According to DFT-r2SCAN, BaCaZr2O6 (space group Imm2) has an average electronic permittivity ε<sub>el</sub> of 4.39.

According to DFT-r2SCAN, SrCu2TiS4 (space group I222) has an average electronic permittivity ε<sub>el</sub> of 8.21.

At the DFT-r2SCAN level, As<sub>2</sub>CuYZn (space group No. 156) shows an average electronic permittivity ε<sub>el</sub> of 16.94.

According to DFT-r2SCAN, Ag2PdO2 (space group Immm) has an average electronic permittivity ε<sub>el</sub> of 9.84.